Computed values

Crystal & Space group & Case & Theory & Remark & Result \\
\hline
Y2IrSi2(1 0 0) & P4/mbm & 9.7-Å-thick slab & HSE06 & - & mean density of states in a window of roughly ±0.2 eV centred on EF 0.511 states/eV per atom \\
W3GeSi5(1 1 0) & I4mm & 6.8-Å-thick slab & r²SCAN+SOC & - & mean density of states in a window of roughly ±0.2 eV centred on EF 0.598 states/eV per atom \\
MgV4GaC2 & P-6m2 & - & r²SCAN & - & mean density of states in a window of roughly ±0.2 eV centred on EF 0.544 states/eV per atom \\
Mn3Ga2Al(1 0 0) & Cmmm & 7.6-Å-thick slab & PBEsol & doubtful & mean density of states in a window of roughly ±0.2 eV centred on EF 0.708 states/eV per atom; electron spin polarization in an energy window around EF 4.66 % \\
NpPd2Si2 & I4/mmm & - & HISS & not the ground state & mean density of states in a window of roughly ±0.2 eV centred on EF 0.460 states/eV per atom; electron spin polarization in an energy window around EF -18.91 %; highest spin moment of any atom 3.767 μ_B \\
Y2ScGe2 & P4/mbm & (100) surface, 3.6 Å film & r²SCAN+SOC & - & mean density of states in a window of roughly ±0.2 eV centred on EF 1.452 states/eV per atom \\
Mg4PdZn2(0001) & R-3m & 7.2-Å-thick slab & PBEsol & doubtful & mean density of states in a window of roughly ±0.2 eV centred on EF 0.373 states/eV per atom \\
Hf3Ti2N5(1 1 0) & I4/mmm & 8.8-Å-thick slab & mBEEF & doubtful & mean density of states in a window of roughly ±0.2 eV centred on EF 0.453 states/eV per atom \\
Ta7Rh6 & R-3m & (10-11) surface, 13.3 Å film & r²SCAN & - & mean density of states in a window of roughly ±0.2 eV centred on EF 0.992 states/eV per atom \\
CsCl-type ScZn(1 1 0) & - & 14.0-Å-thick slab & r²SCAN & - & mean density of states in a window of roughly ±0.2 eV centred on EF 0.967 states/eV per atom \\
ZrPdAg & I4mm & (110) surface, 4.9 Å film & rev-vdW-DF2 & - & mean density of states in a window of roughly ±0.2 eV centred on EF 0.837 states/eV per atom \\
NbRu2Fe(1 1 0) & P4/mmm & 8.8-Å-thick slab & HSE06 & - & mean density of states in a window of roughly ±0.2 eV centred on EF 0.469 states/eV per atom; electron spin polarization in an energy window around EF -5.96 %; highest spin moment of any atom 3.620 μ_B \\
PtNiAl3(11-20) & P3m1 & 6.2-Å-thick slab & r²SCAN & - & mean density of states in a window of roughly ±0.2 eV centred on EF 0.442 states/eV per atom \\
ScVFe2 & P4/mmm & - & LDA & - & mean density of states in a window of roughly ±0.2 eV centred on EF 0.647 states/eV per atom \\
B20 NiSi(0 0 1) & P213 & 11.2-Å-thick slab & r²SCAN+rVV10 & - & mean density of states in a window of roughly ±0.2 eV centred on EF 0.317 states/eV per atom \\
Fe2Hf3Si4 & C2/m & - & r²SCAN & - & mean density of states in a window of roughly ±0.2 eV centred on EF 0.430 states/eV per atom \\
Zr2MoAu(1 1 0) & P4/mmm & 4.8-Å-thick slab & r²SCAN+SOC & doubtful & mean density of states in a window of roughly ±0.2 eV centred on EF 0.792 states/eV per atom \\
Mg4AlSn(1 0 1) & P4/mmm & 7.7-Å-thick slab & MS-B86bl & - & mean density of states in a window of roughly ±0.2 eV centred on EF 0.225 states/eV per atom \\
SrCuBi & P-6m2 & - & LDA & - & mean density of states in a window of roughly ±0.2 eV centred on EF 0.270 states/eV per atom; ⟨vF⟩ 3.837 10⁵ m/s \\
HfCo6Ga5(0 1 0) & Cmmm & 12.2-Å-thick slab & HSE06 & doubtful & mean density of states in a window of roughly ±0.2 eV centred on EF 0.322 states/eV per atom; electron spin polarization in an energy window around EF -23.93 % \\
Ir3Zn(11-20) & P-6m2 & 4.1-Å-thick slab & MVS & - & mean density of states in a window of roughly ±0.2 eV centred on EF 0.731 states/eV per atom \\
filled Re3B-type V3PN(1 1 0) & - & 5.9-Å-thick slab & HISS & - & mean density of states in a window of roughly ±0.2 eV centred on EF 0.463 states/eV per atom \\
Y5RuAg4 & P4/mmm & - & BEEF-vdW & - & mean density of states in a window of roughly ±0.2 eV centred on EF 0.711 states/eV per atom \\
Mg4ScSe5 & I4/mmm & - & r²SCAN & - & mean density of states in a window of roughly ±0.2 eV centred on EF 0.234 states/eV per atom \\